{"formula": "crystalline TaZrN2 on amorphous HfO2", "xc": "r²SCAN with HSE06 band edges", "remark": "a learned potential made the glass; doubtful", "hole barrier [eV]": 3.803}